Computed values

MgZnSi2O6 (C2/c) by PBE+D3(BJ) (remark: doubtful: it includes the strain energy of another functional's geometry) -> excess enthalpy over a mechanical mixture of C2/c MgSiO3 and C2/c ZnSiO3 -67.20 meV atom⁻¹
MgZn3Si4O12 (C2, no. 5) by PBEsol (remark: doubtful: the cell and its end members may not have kept one structure) -> excess enthalpy over a mechanical mixture of C2/c MgSiO3 and C2/c ZnSiO3 -8.853 meV atom⁻¹